Calculated properties

crystal, space group, theory, "theoretical DD-RSH-CAM direct–fundamental gap difference Eg,dir − Eg [eV]"
RaCd2P2, I4/mmm, DD-RSH-CAM with spin-orbit coupling, 0.20
lutetium iodide, R-3, DD-RSH-CAM with spin-orbit coupling, 0.37
Rb2K2BeAs2, R-3m, DD-RSH-CAM with spin-orbit coupling, 0.04
Ba2ZrSnO6, Fm-3m, DD-RSH-CAM with spin-orbit coupling, 0.00
MgAl2O(BO3)2, R-3c, DD-RSH-CAM, 0.00
xenotime YPO4, I41/amd, DD-RSH-CAM with spin-orbit coupling, 0.03
cubic perovskite cesium tin trichloride, -, DD-RSH-CAM with spin-orbit coupling, 0.00
lithium borohydride, P42/nmc, DD-RSH-CAM, 0.00
Tl4SnS4, P-421c, DD-RSH-CAM with spin-orbit coupling, 0.26
CsCl-type thallium(I) bromide, Pm-3m, DD-RSH-CAM with spin-orbit coupling, 0.44
K2AgH3, Cmce, DD-RSH-CAM with spin-orbit coupling, 0.25
NaAgI2, I41/amd, DD-RSH-CAM with spin-orbit coupling, 0.45
vacancy-ordered double perovskite cesium hexabromostannate, Fm-3m, DD-RSH-CAM with spin-orbit coupling, 0.00
cubic potassium hexachlorostannate, -, DD-RSH-CAM with spin-orbit coupling, 0.00
monazite-type calcium sulfate, P21/c, DD-RSH-CAM, 0.00
Al(N3)3, R-3, DD-RSH-CAM, 0.52
cesium selenide, I4/mmm, DD-RSH-CAM with spin-orbit coupling, 0.22
BiSn2Se2I3, Cmc21, DD-RSH-CAM with spin-orbit coupling, 0.07
FrCs3Cl4, Im-3m, DD-RSH-CAM with spin-orbit coupling, 0.00
lead fluoroiodide, Pnma, DD-RSH-CAM with spin-orbit coupling, 0.24
Cs2ZnPb, Cmcm, DD-RSH-CAM with spin-orbit coupling, 0.13
CsInSnCl6, Pna21, DD-RSH-CAM with spin-orbit coupling, 0.00
CsCl-type potassium bromide, -, DD-RSH-CAM with spin-orbit coupling, 0.17
zinc thioaluminate, I-4, DD-RSH-CAM with spin-orbit coupling, 0.03
LiGeCl3, P63, DD-RSH-CAM with spin-orbit coupling, 0.25
Rb3BP2, C2/c, DD-RSH-CAM with spin-orbit coupling, 0.20
Li3AlP2, I-42d, DD-RSH-CAM, 0.00
half-Heusler LiCdP, F-43m, DD-RSH-CAM with spin-orbit coupling, 0.00
CsAl(CN2)2, I4/mcm, DD-RSH-CAM with spin-orbit coupling, 0.14
TlInCl2, Pnma, DD-RSH-CAM with spin-orbit coupling, 0.10
CsB2F7, P1, DD-RSH-CAM with spin-orbit coupling, 0.00
KBaAs, P63/mmc, DD-RSH-CAM with spin-orbit coupling, 0.13